Calculated properties

Compound & Symmetry & Method & Result \\
\hline
Ti2WO7 (titanium tungsten oxide) & P21 & r²SCAN+rVV10 & volume 11 Å3/atom \\
BiRuO4 (bismuth ruthenium oxide) & P21 & DFT-r2SCAN & bulk elastic modulus 130 GPa \\
TiVO3 (titanium vanadium oxide) & R3c & r²SCAN+U & heat of formation -2.9 eV per atom \\
Te8O17F15 & P-1 & DFT-HSE06 & calculated energy band gap 2.9 eV \\